DFT results

Formula, Symmetry, Case, experiment, Theory, Result
A15 Mo3Os, -, -, -, DFT-r2SCAN, "√⟨v_F²⟩ 4.14 10⁵ m/s; ωp,a 5.09 eV; b-axis plasma frequency 5.09 eV; intraband plasma frequency for c-axis polarisation 5.09 eV"
Ca2Ga4O18Si5, "Cccm, no. 66", -, -, DFT-r2SCAN, formation energy -2.75 eV per atom
Ba3CeS7 (barium cerium sulfide), "Imm2, no. 44", -, -, r2SCAN+rVV10, shear modulus 23 GPa; Young's modulus of elasticity 59 GPa
ZrTe2 (zirconium telluride), "P-3m1, no. 164", -, -, "r2SCAN, from the Fermi surface", average plasma frequency ωp 2.33 eV
ordered GaAs0.75P0.25, "P-43m, no. 215", -, -, r2SCAN+rVV10, net spin moment 0.00 μ_B/atom
(152)-oriented ordered ZnSe0.8S0.2 surface, "Imm2, no. 44", -, -, r2SCAN+rVV10, surface formation energy 0.58 J/m^2
CaAl4O7 (calcium aluminum oxide), "C2/c, no. 15", -, formation enthalpy -4004 kJ/mol (298 K), DFT-r2SCAN, formation energy -3.32 eV per atom
Ti3AlC4, Pm-3m, -, -, DFT-r2SCAN, "charge-current spin polarization Pj (majority spin positive) 0.00 %; lowest intraband plasma frequency over all polarization directions 4.58 eV; maximum directional plasma frequency ωp,max 4.58 eV; resistivity scaling figure of merit ρ0 × λ 12.0 10⁻¹⁶ Ω m²; minimum ρλ over the transport axes 12.0 10⁻¹⁶ Ω m²; ρλ along the worst axis 12.0 10⁻¹⁶ Ω m²"
Li3LaAs2 (lithium lanthanum arsenide), "P-3m1, no. 164", "bands: r2scan, direction: fastest, kelvin: 300, field: 100, length: 50", -, Monte Carlo on r2SCAN's valleys, peak drift velocity vp of electrons 1.01 10⁷ cm/s; field required for 90% of maximum electron velocity 88 kV/cm; electron drift velocity at 100 kV/cm 0.97 10⁷ cm/s; average electron energy at 100 kV/cm 0.165 eV; mean electron velocity over the first 50 nm of travel (E = 100 kV/cm) 0.97 10⁷ cm/s; Monte Carlo electron mobility along the field 140 cm² V⁻¹ s⁻¹
NaNb3O8, Pmmn, (001) surface, -, DFT-r2SCAN, ionization potential (IP) 6.95 eV
(10-10)-oriented wurtzite GaP surface, "P63mc, no. 186", -, GaP (F-43m): ionisation energy 6.01 eV, r2SCAN+rVV10, ionization potential (IP) 5.42 eV
Co5Ir intermetallic, "P-62m, no. 189", -, -, "r2SCAN+DMFT at 600 K with a fixed double counting, paramagnetic, with an assumed rate for phonons", electrical resistivity at 600 K from dynamical mean-field theory 42 μΩ cm
L12 Ir3Sc, -, -, -, DFT-r2SCAN, shear modulus 121 GPa; Young's modulus of elasticity 316 GPa
Cs6MgS4 (cesium magnesium sulfide), "P63mc, no. 186", -, -, r2SCAN+rVV10, formation energy -1.41 eV per atom
ScNiCu intermetallic, "Pnma, no. 62", "(001) facet, nonmagnetic calculation", -, DFT-r2SCAN, WF 3.19 eV
ordered InSe0.75S0.25, "P63mc, no. 186", -, -, r2SCAN+rVV10, ρ 5.27 g/cm3; ΔE vs. competing phases 8 meV/atom; crystal binding energy relative to isolated atoms 3.38 eV per atom